Calculated properties

With PBEsol, we obtain for a sheet of MoSe2 (on the lattice of MoS2) a VBM depth below vacuum of 5.20 eV.
Calculations on a free-standing 2D crystal of ordered Sn₀.₅Ge₀.₅Se (biaxial strain ε_∥ = +4.8%) with HSE06 (remark: doubtful) yield a VBM depth below vacuum of 5.64 eV.
Calculations on a sheet of Sb2Te3 (+0.5% biaxial strain in its plane) with PBE+D3(BJ) yield a VBM depth below vacuum of 4.94 eV.
With PBEsol, we obtain for a sheet of WSSe (remark: doubtful) a VBM depth below vacuum of 5.10 eV.
With PBEsol, we obtain for a free-standing 2D crystal of ordered CrI₀.₅Br₂.₅ (biaxial strain ε_∥ = +2%) (remark: doubtful) a VBM depth below vacuum of 6.11 eV.
With r2SCAN, we obtain for a free-standing 2D crystal of ordered W₀.₅Mo₀.₅SSe (+1.6% uniaxial strain along the shortest lattice vector) a VBM depth below vacuum of 5.72 eV.
With PBE, we obtain for a free-standing 2D crystal of ordered In₀.₅Ga₀.₅Se₀.₅Te₀.₅ (remark: doubtful) a VBM depth below vacuum of 5.40 eV.
Calculations on a free-standing 2D crystal of ordered GaSe₀.₂₅S₀.₇₅ (in-plane uniaxial ε = -1.6%, ⊥ shortest lattice translation) with r2SCAN+D3(BJ) (remark: doubtful) yield a VBM depth below vacuum of 6.46 eV.
With HSE06, we obtain for a free-standing 2D crystal of Sc₂SeTe₂ (uniaxial strain of +3% in the sheet plane, transverse to the shortest primitive vector, no Poisson relaxation) a VBM depth below vacuum of 5.83 eV.
Calculations on a free-standing 2D crystal of molybdenum ditelluride with PBE0@PBE yield a VBM depth below vacuum of 5.31 eV.
Calculations on a free-standing 2D crystal of H₃OBr with PBE yield a VBM depth below vacuum of 7.49 eV.
With PBEsol, we obtain for a free-standing 2D crystal of tungsten diselenide (fixed WS₂ cell) a VBM depth below vacuum of 5.01 eV.
With HSE06, we obtain for a free-standing 2D crystal of zirconium disulfide (fixed ZrSe₂ cell) a VBM depth below vacuum of 7.14 eV.
With PBEsol, we obtain for a free-standing 2D crystal of ordered PbS₀.₅Se₀.₅ (remark: doubtful) a VBM depth below vacuum of 4.40 eV.
Calculations on a free-standing 2D crystal of ScGe₂SbS₅ (biaxial strain ε_∥ = +2%) with RPBE (remark: doubtful) yield a VBM depth below vacuum of 6.44 eV.
With PBE, we obtain for a free-standing 2D crystal of Sb₂SeTe₂ a VBM depth below vacuum of 5.03 eV.
With r2SCAN, we obtain for a free-standing 2D crystal of NiPtO₄ (biaxial strain ε_∥ = +1%) a VBM depth below vacuum of 7.64 eV.
With revPBE+D3(BJ), we obtain for a free-standing 2D crystal of indium monotelluride a VBM depth below vacuum of 4.99 eV.
With PBEsol+SOC, we obtain for a free-standing 2D crystal of titanium dibromide (uniaxial strain of +2.4% parallel to the shortest primitive vector, no Poisson relaxation) a VBM depth below vacuum of 4.36 eV.
With HSE06, we obtain for a free-standing 2D crystal of InSbSeTe₂ (remark: doubtful) a VBM depth below vacuum of 4.76 eV.
With optB88-vdW, we obtain for a free-standing 2D crystal of AsSbSeTe₂ a VBM depth below vacuum of 5.16 eV.
With PBE, we obtain for a free-standing 2D crystal of LiBiCl₄ a VBM depth below vacuum of 7.16 eV.
Calculations on a free-standing 2D crystal of ordered VSe₁.₅Te₀.₅ (biaxial strain ε_∥ = +2.4%) with PBE (remark: doubtful) yield a VBM depth below vacuum of 5.20 eV.
With HSE06, we obtain for a sheet of BiSb5Se2Te7 (remark: doubtful) a VBM depth below vacuum of 5.46 eV.